Calculated properties

## VFeCoGa [F-43m], +0.8% biaxial strain in the (001) plane
r²SCAN results
remark: doubtful
D_calc: 8.387 g/cm³
average nearest-neighbor distance: 2.474 Å
distance from gallium to the closest atom in its first coordination shell: 2.474 Å
first-shell Ga bond distance (max.): 2.474 Å
strain component in the direction normal to (001): -1.223 %

## Cu3Ge [I4/mmm]
r²SCAN results
D_calc: 8.839 g/cm³
average nearest-neighbor distance: 2.592 Å
lattice parameter along the a axis: 3.680 Å
lattice constant c: 7.304 Å
min. NN distance for Cu: 2.592 Å

## RuNi2Al3 [P4/mmm]
r²SCAN results
D_calc: 6.725 g/cm³
average nearest-neighbor distance: 2.509 Å
lattice parameter along the a axis: 2.968 Å
lattice constant c: 8.391 Å
average Ru-site bond length (8 nearest neighbors): 2.532 Å

## Ca2ScTaO6 [P4/mmm]
HSE results
D_calc: 5.178 g/cm³
average nearest-neighbor distance: 2.137 Å
lattice parameter along the a axis: 5.674 Å
lattice constant c: 4.005 Å
average Ca-site bond length (12 nearest neighbors): 2.836 Å

## Ca5OSe4 [I-4m2]
HSE results
D_calc: 2.958 g/cm³
average nearest-neighbor distance: 2.689 Å
lattice parameter along the a axis: 4.600 Å
Ca-site bond distance averaged over the first neighbor shell: 2.716 Å

## Ta2BeNb3 [R-3m]
r²SCAN results
D_calc: 10.64 g/cm³
average nearest-neighbor distance: 2.749 Å
lattice parameter along the a axis: 5.213 Å
lattice constant c: 12.93 Å
average Be-site bond length (6 nearest neighbors): 2.628 Å

## SiSe2 [I-42d]
GGA-PBEsol results
D_calc: 4.040 g/cm³
average nearest-neighbor distance: 2.294 Å
lattice parameter along the a axis: 5.806 Å
lattice constant c: 9.074 Å
average Si-site bond length (4 nearest neighbors): 2.294 Å
experiment: SiSe2 (phase not stated): density 3.665 g/cm³

## BaPt3Ga2 [P6/mmm]
r²SCAN results
D_calc: 12.50 g/cm³
average nearest-neighbor distance: 2.717 Å
lattice parameter along the a axis: 5.760 Å
lattice constant c: 3.985 Å
average Ga-site bond length (6 nearest neighbors): 2.595 Å

## Zn2Cd2SeS3 [P1]
r²SCAN results
D_calc: 4.928 g/cm³
average nearest-neighbor distance: 2.407 Å
lattice parameter along the a axis: 3.861 Å
cell length b: 6.361 Å
lattice constant c: 7.350 Å
average Zn-site bond length (4 nearest neighbors): 2.403 Å

## SbGa4As5 [R3m]
r²SCAN results
D_calc: 5.189 g/cm³
average nearest-neighbor distance: 2.481 Å
lattice parameter along the a axis: 4.008 Å
lattice constant c: 53.52 Å
average Sb-site bond length (4 nearest neighbors): 2.850 Å

## Be6ZnS2Se5 [R3m]
r²SCAN results
D_calc: 4.000 g/cm³
average nearest-neighbor distance: 2.196 Å
lattice parameter along the a axis: 3.642 Å
lattice constant c: 62.70 Å
average Be-site bond length (4 nearest neighbors): 2.213 Å

## ScTiFe4 [F-43m]
r²SCAN results
remark: doubtful
D_calc: 6.263 g/cm³
average nearest-neighbor distance: 2.596 Å
lattice parameter along the a axis: 6.947 Å
average Sc-site bond length (16 nearest neighbors): 2.912 Å

## Hf2VTiN4 [Pmm2]
r²SCAN results
D_calc: 9.963 g/cm³
average nearest-neighbor distance: 2.160 Å
lattice parameter along the a axis: 3.145 Å
cell length b: 4.402 Å
lattice constant c: 6.162 Å
average V-site bond length (6 nearest neighbors): 2.196 Å

## In3Ga2N5 [I-4m2]
r²SCAN results
D_calc: 6.669 g/cm³
average nearest-neighbor distance: 2.047 Å
lattice parameter along the a axis: 3.377 Å
lattice constant c: 24.19 Å
average N-site bond length (4 nearest neighbors): 2.080 Å

## Sr5CaAg4Li2 [C2/m]
r²SCAN results
D_calc: 4.152 g/cm³
average nearest-neighbor distance: 3.315 Å
lattice parameter along the a axis: 11.16 Å
cell length b: 7.897 Å
lattice constant c: 8.812 Å
angle between the a and c axes of the conventional cell: 108.0 °

## Nb2WMo [Fm-3m]
r²SCAN results
D_calc: 11.54 g/cm³
average nearest-neighbor distance: 2.792 Å
lattice parameter along the a axis: 6.447 Å
average Nb-site bond length (8 nearest neighbors): 2.792 Å

## Pb7S2Se3Te2 [R3m]
r²SCAN results
D_calc: 6.093 g/cm³
average nearest-neighbor distance: 2.867 Å
lattice parameter along the a axis: 4.221 Å
lattice constant c: 106.3 Å
average Pb-site bond length (4 nearest neighbors): 3.040 Å

## CuRhO2 [P63/mmc]
r²SCAN results
D_calc: 7.010 g/cm³
average nearest-neighbor distance: 1.887 Å
lattice parameter along the a axis: 3.088 Å
lattice constant c: 11.38 Å
average Cu-site bond length (2 nearest neighbors): 1.833 Å

## CsRbMg2As2 [P4mm]
r²SCAN results
D_calc: 3.843 g/cm³
average nearest-neighbor distance: 3.019 Å
lattice parameter along the a axis: 4.617 Å
lattice constant c: 8.449 Å
average As-site bond length (4 nearest neighbors): 2.723 Å

## SrCdC2N4 [Cmcm]
r²SCAN results
D_calc: 3.603 g/cm³
average nearest-neighbor distance: 1.509 Å
lattice parameter along the a axis: 3.788 Å
cell length b: 20.32 Å
lattice constant c: 6.706 Å
average distance from Cd to its 4 nearest neighbors: 2.207 Å

## AgCd2GaSe4 [I-4]
r²SCAN results
D_calc: 5.556 g/cm³
average nearest-neighbor distance: 2.511 Å
lattice parameter along the a axis: 5.970 Å
lattice constant c: 12.04 Å
average Ag-site bond length (4 nearest neighbors): 2.637 Å
experiment: AgCd2GaSe4 (orthorhombic wurtzite superstructure): density 5.763 g/cm³ (calculated from lattice parameters)

## LiCaZnF6 [P312]
r²SCAN results
D_calc: 3.437 g/cm³
average nearest-neighbor distance: 1.980 Å
lattice parameter along the a axis: 5.065 Å
lattice constant c: 4.923 Å
average Ca-site bond length (6 nearest neighbors): 2.276 Å

## KNaCdTe2 [I-4m2]
HSE results
D_calc: 4.158 g/cm³
average nearest-neighbor distance: 3.150 Å
lattice parameter along the a axis: 4.724 Å
lattice constant c: 15.38 Å
average Cd-site bond length (8 nearest neighbors): 3.148 Å

## Be4SeO3 [P-43m]
r²SCAN results
D_calc: 3.673 g/cm³
average nearest-neighbor distance: 1.790 Å
lattice parameter along the a axis: 4.193 Å
average distance from Se to its 4 nearest neighbors: 2.024 Å
average distance from O to its 4 nearest neighbors: 1.757 Å